DFT results

[r2SCAN] YNi4Au [F-43m], no spin: mass density = 10.47 g/cm^3, crystal binding energy relative to isolated atoms = 4.70 eV/atom, electronic density of states at the Fermi level N(EF) = 0.80 per eV per atom
[PBE] Cs4BaMnTe4 [I-4]: average volume per atom = 49 Å³ per atom
[r2SCAN+U] Cs3NiO2(O2)2 [P1]: E_form = -1.1 eV/atom
[PBE] Mn₂VW [Fm3̄m]: mass density = 11.27 g/cm^3, signed distance to the hull of all other phases (positive above) = 83 meV per atom, crystal binding energy relative to isolated atoms = 5.48 eV/atom, electronic density of states at the Fermi level N(EF) = 0.94 per eV per atom
[HSE06] Cu₃LiP₈ [P1̄]: E_form = -0.3 eV/atom
[r2SCAN] AsCoNi [P4/nmm], no spin: shear modulus μ = 71.6 GPa, Young modulus = 192 GPa
[r2SCAN+U] Lu2CoTcO6 [P21/m]: mass density = 8.88 g/cm^3, signed distance to the hull of all other phases (positive above) = 24 meV per atom
[r2SCAN+U] CoCuLa₄O₈ [C2/m]: calculated direct band gap = 1.30 eV
[r2SCAN] Cs₂Te (dicesium telluride) [Pnma]: mass density = 4.09 g/cm^3, signed distance to the hull of all other phases (positive above) = -166 meV per atom, crystal binding energy relative to isolated atoms = 2.45 eV/atom [lab value: density 4.3 g/cm³ (pycnometric)]
[r2SCAN] Co₂H₁₀Ti₃ [I4/mmm]: average volume per atom = 6 Å³ per atom
[r2SCAN] Heusler AlPt₂Sc: calculated band gap Eg = 0.0 eV
[PBE] PbF₄ (lead(IV) fluoride) [C2/c]: calculated direct band gap = 2.62 eV
[r2SCAN] F₆Na₃Rh [P2₁/c]: net magnetization = 0.0 μB/atom
[r2SCAN+U] CoMnO₂ [I4̄2d]: calculated direct band gap = 0.79 eV
[r2SCAN] AgCsF₃ [Pm3̄m]: mass density = 5.73 g/cm^3, signed distance to the hull of all other phases (positive above) = 10 meV per atom, crystal binding energy relative to isolated atoms = 3.31 eV/atom, electronic density of states at the Fermi level N(EF) = 0.30 per eV per atom
[r2SCAN+rVV10 fit to orders] FeAsO₄ (iron(III) arsenate) [I4₁md], transition: Néel: θCW (fit to energies of magnetic configurations) = -764 K, spin-wave bandwidth from exchange constants fitted to magnetic orderings = 49 meV, magnon velocity from energy mapping = 12.1 km s⁻¹